Simulation summary

formula, space group, case, functional, remark, result
wurtzite ZnO, -, "point defect V_Zn, charge-state-specific ground-state geometry", HSE06, not checked against measurements, "change in formation energy at a hydrostatic volume change of -1.5% (charge -2, Fermi level at the valence band top) 19 meV; change in formation energy at a hydrostatic volume change of +1.5% (charge -2, Fermi level at the valence band top) -35 meV; change in formation energy at -2% biaxial strain in the (001) plane (charge -2, Fermi level at the valence band top) 0 meV; change in formation energy at +2% biaxial strain in the (001) plane (charge -2, Fermi level at the valence band top) -98 meV; change in formation energy at -1% strain under uniaxial stress along [100] in the most favourable orientation (charge -2, Fermi level at the valence band top) -29 meV; change in formation energy at +1% strain under uniaxial stress along [100] in the most favourable orientation (charge -2, Fermi level at the valence band top) -43 meV"
wurtzite Al0.67Sc0.33N with Mg on 6.25% of the cation sites and compensating vacancies on 2.08% of the N sites, -, "stress-free, one quasi-random Al29Sc16Mg3N47 cell, uniform polarization reversal through the layered hexagonal structure", r²SCAN, not checked against measurements, "switching barrier 83.9 meV per formula unit; energy of the reversed state relative to the start, with the dopants left in place 18.2 meV per formula unit"
gas-phase reaction ZnH(NiPr2) → Zn + HNiPr2, -, -, r2SCAN-D4//PBE0-D3(BJ), not checked against measurements, reaction enthalpy at 298 K 26.0 kJ/mol
Si(001)-(2×1) slab with the remaining surface sites passivated by hydrogen, -, "band of the Ge-H stretch of GeH2 bonded to two Si (the lower in wavenumber of 2 such; one mode per cell) at the reacting site before the step Cl* + H* → HCl(g) (with both atoms from the first of two neighbouring top atoms that aren't dimerised (SiH-Cl and GeH-H); each site atom also has an outer H), cell area 2.4 nm²", rev-vdW-DF2, -, harmonic wavenumber 2003 cm-1
wurtzite GaN, P63mc, "Na on Ga's site, with the pure elements as reservoirs", HSE06, not checked against measurements, formation energy with Fermi level in mid gap 4.62 eV; most stable charge with Fermi level in mid gap -2 e; formation energy with Fermi level at valence band top (charge +1) 5.25 eV; formation energy with Fermi level at valence band top (charge 0) 5.82 eV; formation energy with Fermi level at valence band top (charge -1) 6.66 eV; formation energy with Fermi level at valence band top (charge -2) 7.83 eV
HfO2:Sc (6.25 cat%) in the monoclinic P21/c phase with compensating V_O on 1.56% of sites, -, "on a (111) polar-phase template at -1% epitaxial strain, in its own energetically favored orientation, one Hf30Sc2O63 quasirandom configuration", r2SCAN+rVV10, the monoclinic phase is strongly distorted, density 9.715 g/cm³; effective polar phonon frequency 299 cm-1
pristine TiN (100) facet, -, "O atom (bonded to C, and to Ti of the surface; O-C 1.22 Å, O-surface Ti 2.14 Å; one of 2 alike) of intact adsorbed tricarbonyl(2,3-dimethylbutadiene)ruthenium, coverage 0.86 × 10¹⁴ cm⁻²", RPBE ΔSCF on r2SCAN+rVV10 geometries, not checked against measurements, "core-level O 1s binding-energy shift (relative to O bonded to C in gaseous Ru(dmbd)(CO)3, after adding the adsorbate-free surface's work function) -4.12 eV"
the reaction SiH2F2* → SiHF2* + H* on Ni/Si-terminated NiSi(010) (axes b < a < c), -, -, harmonic transition-state theory on r2SCAN+rVV10//rev-vdW-DF2, the same calculation in rev-vdW-DF2 missed its lab check on barriers, "log10 of the forward rate constant in s⁻¹ (200 °C) 11.4; log10 of the forward rate constant in s⁻¹ (300 °C) 11.7; log10 of the forward rate constant in s⁻¹ (400 °C) 12.0; log10 of the backward rate constant in s⁻¹ (300 °C, per site at unit coverages) 6.4; log10 of the reaction probability per collision from the gas (300 °C) 0.0"
amorphous Ga-Zn mixed oxide with a molar Ga-to-Zn ratio of 5:1, -, "O atom (bonded to 3 Ga; to 4 Ga without the defect; 2.34 Å from the defect) at an O vacancy holding one H (charge +1; as H on metal; the missing O was bonded to 2 Ga and 2 Zn; nearest metals Ga at 1.9 Å, Zn at 2.0 Å, Zn at 2.3 Å, Ga at 2.4 Å and Ga at 3.2 Å)", r²SCAN, "not checked against measurements; a learned potential made the glass; without the cell's charged background, about 0.2 eV higher per unit of positive charge; with the core hole its sign may differ", initial-state O 1s binding-energy shift (relative to its element's mean in the defect-free film) 0.25 eV; initial-state O 1s binding-energy shift (relative to the same atom without the defect) 0.43 eV
the gas-phase reaction Y(dmamp)3 → Y(dmamp)2 + dmamp, -, dmamp: 1-dimethylamino-2-methyl-2-propoxo, a collision-limit estimate on ωB97M(2)//PBE0-D3(BJ), not checked against measurements; the functionals disagree widely, log10 of an upper bound on the high-pressure rate constant in s⁻¹ (200 °C) -37.5; log10 of an upper bound on the high-pressure rate constant in s⁻¹ (300 °C) -27.2; log10 of an upper bound on the high-pressure rate constant in s⁻¹ (400 °C) -19.9
"silicon-rich a-SiN:H ([H] = 13 at.%, cell composition Si52N56H16)", -, "reaction Si-N + HF → Si-F + H-N of one molecule with one Si-N bond, cleavage of one typical 1.71 Å bond between the attacked Si (bonded to 1 H, 3 N) and N (bonded to 3 Si, at 115° and 118° to the cleaved bond)", r2SCAN+rVV10, "the glass is a bond-switching model; rough, as the saddle's unstable mode wasn't resolved; the attacked bond doesn't fully break", zero-point correction to the transition-state energy (relative to the free gas and the empty glass) 0.09 eV
monoclinic Ga1 In1 O4 Zn1, No. 10, "point defect Re_Ga, ordered-cation model, ground-state structure for each q", DD-r2SCAN, the supercell may bias an open shell's anisotropy; not checked against measurements, "slope of the formation energy with tensile biaxial strain in the (001) plane (charge +2, Fermi level at the valence band top) 71 meV/%; slope of the formation energy with tensile strain under uniaxial stress along [100] (charge +2, Fermi level at the valence band top) 2 meV/%"
Si-terminated (10-11) slab of hexagonal MoSi2 with adsorbed cyclic CH(SiH)CHCHCHCH, -, -, r2SCAN+rVV10//rev-vdW-DF2, the same calculation in rev-vdW-DF2 missed its lab check, "formation energy (against SiH4(g), CH4(g) and H2(g)) 4.75 eV"
α-cristobalite SiO2(101) with 4.9 single silanols per nm², -, "C atom (in C4H10AlO; bonded to 3 H and Al) of the adsorbed product of the step O-H* + AlMe2(OiPr) → O-AlMe(OiPr)* + CH4, coverage 0.61 per nm²", HSE06 ΔSCF on r2SCAN+rVV10 geometries, "its lab check passed, but had no case like this; the product may have lower forms", "core-level C 1s binding energy (from the vacuum level of the adsorbate-free surface, calibrated to one measured line) 289.09 eV"
3C-SiC, -, "point defect As_Si, in the q = +1 charge state", r²SCAN, -, distance from As to C (the 4 nearest C) 1.93 Å; stretching force constant between As and C (the 4 nearest C) 10.5 eV/Å²
the reactant complex of the gas-phase protolysis MoOF4 + CH3OH → MoO(CH3O)F3 + HF, -, singlet, PBE0-D3(BJ)//ωB97X-D3(BJ), not checked against measurements, enthalpy at 298 K relative to the separated reactants -69.0 kJ/mol
reaction MoH2(Cp)* → MoH(Cp)* + H* on Mo(110), -, -, rev-vdW-DF2, this method missed its lab check, activation barrier from the adsorbed reactant 0.37 eV
gaseous SiH(NsBu2), -, name: (di-sec-butylamido)hydridosilicon, binary-encounter-Bethe (BEB) theory on Hartree-Fock orbitals with an ωB97M-V threshold, not checked against measurements, total electron-impact ionization cross section at 70 eV 26.5 Å²; total electron-impact ionization cross section at 100 eV 25.7 Å²; total electron-impact ionization cross section at 200 eV 20.2 Å²; total electron-impact ionization cross section at 500 eV 11.7 Å²; total electron-impact ionization cross section at 1000 eV 7.08 Å²
wurtzite AlN, -, "(H_i–N_i) defect complex, charge 0, atom: N with 1 H at 1.03 Å, 1 N at 1.46 Å and 2 Al at 1.81 to 1.87 Å, part of the defect", HSE06 ΔSCF on r2SCAN geometries, such values missed their lab check, core-level N 1s binding-energy shift (relative to the perfect crystal) 1.68 eV
gas-phase reaction NiCp(allyl) → NiCp + allyl, -, -, a collision-limit estimate on PBE0-D3(BJ), not checked against measurements, log10 of an upper bound on the high-pressure rate constant in s⁻¹ (200 °C) -11.5; log10 of an upper bound on the high-pressure rate constant in s⁻¹ (300 °C) -6.0; log10 of an upper bound on the high-pressure rate constant in s⁻¹ (400 °C) -2.1
wurtzite ZnO with Li on 4.17% of the cation sites and Al on 4.17% of the cation sites, -, "stress-free, one quasi-random Zn44Li2Al2O48 cell", HSE06, not checked against measurements, longitudinal sound speed along c at open circuit 6.45 km/s
"bare WC(0001), ending in W", -, "etch step HBr(g) → Br (on 3 W) + H (on 3 W) (HBr breaking its H-Br bond), 0.88 nm² surface cell", r2SCAN+rVV10, not checked against measurements; no saddle was found, activation barrier (from the start of the path) 0.00 eV
reaction Rh(cod)(Cp)* → Rh(cod)* + (Cp)* on Rh(111) precovered with 3.8 NH per nm², -, "1.57 nm² cell, cod: 1,5-cyclooctadiene", RPBE//rev-vdW-DF2, "any barrier to entering the layer is left out; only an estimate, as no saddle converged", energy of the transition state relative to the gas-phase reactant 1.42 eV
cubic Al3 Sc1, No. 221, point defect Rh_Al, LAK + defect scattering theory, not checked against measurements, residual resistivity in the dilute limit 20.5 μΩ cm per at.%